DFT results

formula	case	theory	remark	result
β-Ga<sub>2</sub>O<sub>3</sub>(100) slab in vacuum (6 cation layers, bulk space group C2/m)	indexed on a 12.2 × 3.0 × 5.8 Å cell, 2×1 cell, bare, doped with 1 Sn for Ga and 1 N for O per 35 Å² cell, dopants in the middle layers	r2SCAN on r2SCAN+rVV10 geometries	not checked against measurements	solution energy (taking up rutile SnO2 and NH3 and giving off β-Ga2O3 and H2O) 1.901 eV per Sn; magnitude of the change on doping in the vacuum-level step 0.17 eV
a free-standing (-111) film of 6 cation layers cut from monoclinic (P21/c) ZrO2	bare, doped with 1 Sn for Zr per 44 Å² cell, dopants in the second cation layer	one-shot HSE06 on r2SCAN+rVV10 orbitals and geometries	not checked against measurements	solution energy (taking up rutile SnO2 and giving off monoclinic ZrO2) 0.551 eV per Sn